{"formula": "aqueous [Y(HSO4)(H2O)8]²⁺", "case": "tricapped trigonal prismatic, singlet, ligand bound by 1 sulfuryl O, protonated at sulfuryl O; ligand, in any protonation state: sulfate", "xc": "ωB97M-V/SMD//B3LYP-D4 with no outer waters", "Wiberg bond order from Y to the ligand's sulphuryl O": 0.31, "lowest Y–OH2 Wiberg bond index": 0.24, "WBI_max(Y–OH₂)": 0.33}